DFT results

Na₂ScSbS₄ [P2/m] by r2SCAN => atomic volume 21.5 A^3/atom
Rb₂NbSeBr₅ [I4mm] by r2SCAN+D3(BJ)-ATM (remark: doubtful) => me* 1.38 m₀
Sc6Si2TeSe3 [C2] by r2SCAN+SOC => heat of formation -1.46 eV per atom
ErSeF [P4/nmm], on the lattice of ErSF by HSE12s => magnetic moment 0.98 μB/atom
SrCo3AlGa [P63/mmc] by HSE06 => magnetic moment 0.83 μB/atom
Hf₂Ge [I4/mcm] by PET-OMat-S (machine-learned potential) => atomic volume 19.4 A^3/atom
ScAlPAs [Cc] by rev-vdW-DF2 => calculated minimum direct band gap 1.483 eV
Rb₃O₄F [I4/mmm] by HSEsol => frequency of the lowest Γ-point optical mode (negative values denote imaginary frequencies) -79.66 cm-1
Mg₂HgSn [Fm-3m] by r2SCAN => D_calc 6.857 g/cm3, average nearest-neighbor distance ⟨dNN⟩ 3.070 angstrom, a 7.090 angstrom, average distance from the Sn site to its 8 nearest neighbors 3.070 angstrom
Sr₂Ca₂Bi₂S [I4/mmm], -4.5% uniaxial strain along [001] by GW (G₀W₀@HSE06) => calculated Eg 1.11 eV
SrIn₂I₄ [C2/m], at 1 GPa by r2SCAN => atomic volume 40.9 A^3/atom
L21 MnRh₂Al by r2SCAN+SOC => magnetic moment 1.09 μB/atom
CuZn₂Ge [P6₃/mmc] by HSE06 (remark: without LO-TO splitting) => maximum zone-center phonon frequency (no LO-TO splitting) 202 cm-1
Ag2CdSnS3Se [Cm] by HSE06 => atomic volume 25.6 A^3/atom
NbTi3Si2Ge2 [Pm] by LDA => calculated Eg 0.00 eV
CdZn₄Te₅ [P3m1] by AM05 => orientationally averaged effective hole mass (harmonic average) 0.296 m₀
VFeSb [F-43m] by HSE06 => calculated Eg 1.46 eV
AlBAs₂ [P-4m2] by PBEsol on HSE06 bands + SOC (remark: doubtful) => mobility of holes in the c direction at 300 K 838.3 cm²/(V s), μp (∥ stress, 300 K) 838.3 cm²/(V s)
Ca₂RuZn₃ [R-3m] by PET-MAD-S 1.6 (machine-learned potential) => bulk modulus B0 74 GPa
MgTiNi₂ [Fm-3m] by r2SCAN-L => atomic volume 13.4 A^3/atom
Ba3Au2Cd2As4 [P-3m1] by PBEsol => frequency of the lowest Γ-point optical mode (negative values denote imaginary frequencies) 31.78 cm-1
MgYAlSn₂ [P3m1] by HSE06 => frequency of the lowest Γ-point optical mode (negative values denote imaginary frequencies) 77.60 cm-1
nickel diphosphide [Pnnm] by r2SCAN => a 4.361 angstrom, lattice parameter b 5.449 angstrom, c-axis lattice parameter 3.463 angstrom, D_calc 4.869 g/cm3, average nearest-neighbor distance ⟨dNN⟩ 2.207 angstrom [lab value: NiP2 (C2/c): density 4.576 g/cm³ (x-ray)]
Cd2MgS3 [P63mc] by r2SCAN => D_calc 3.901 g/cm3, average nearest-neighbor distance ⟨dNN⟩ 2.498 angstrom, a 4.117 angstrom, c-axis lattice parameter 20.02 angstrom, average distance from the Mg site to its 4 nearest neighbors 2.474 angstrom
Sr₄N₂HCl [R-3m] by PET-MAD-S 1.6 (machine-learned potential) => C44 32.61 GPa, Poisson's ratio (Hill) 0.191, polycrystalline longitudinal elastic wave velocity vl 4.835 km s⁻¹, transverse elastic wave velocity in the polycrystal 2.987 km s⁻¹, θD from elastic constants 352.7 K
wurtzite gallium arsenide by PBEsol => θD from elastic constants 331.7 K [lab value: GaAs (zincblende, F-43m): Debye temperature 344 K (300 K)]
Ta₂HfSi₃C₆ [P3m1] by r2SCAN+D3(BJ) => atomic volume 12.4 A^3/atom
K₄Se₃S [P3m1] by MS2 => calculated minimum direct band gap 1.619 eV
CsLi₂Sb [Pmmn] by mTASK (remark: doubtful) => orientationally averaged effective hole mass (harmonic average) 0.511 m₀
CuAuZnGeSe₄ [I-4] by PET-MAD-S 1.6 (machine-learned potential) => atomic volume 23.1 A^3/atom
CaGa₂Se₂Te₂ [Cccm] by TASK => orientationally averaged effective hole mass (harmonic average) 0.573 m₀
Al₅N₂P₂As [R3m] by r2SCAN (remark: without LO-TO splitting) => maximum zone-center phonon frequency (no LO-TO splitting) 725 cm-1